| crystal | symmetry | system | method | sum of Be atomic spin populations [electrons] | sum of C atomic spin populations [electrons] |
|---|---|---|---|---|---|
| C | Fd$\bar{3}$m, no. 227 | Be at a substitutional site, charge state 0, S = 1, approximately Cs symmetry | r2SCAN on HSE06 geometries | 0.19 | 1.80 |